Q: What does LAK on r2SCAN geometries give for P-4m2 Si₃Ge doped with 1.5×10²¹ cm⁻³ Pb (4.17% of the Si sites) (ordered-alloy crystal, periodically repeated neutral dopant, C2v site next to 2 Si and 2 Ge, fixed undoped r2SCAN cell, no spin–orbit coupling) (remark: not checked against measurements; another form is close in energy, and other methods may prefer it)?
A: The free-carrier-to-dopant ratio n_free/N_dop (carriers in host bands) is 0.00.

Q: What does r2SCAN give for 3C-SiC (space group F-43m) doped with 1.5×10²¹ cm⁻³ Pb occupying 3.12% of the Si sites (periodic charge-neutral doping, pristine r2SCAN lattice constants, SOC not included) (remark: not checked against measurements)?
A: The free-carrier-to-dopant ratio n_free/N_dop (carriers in host bands) is 0.00.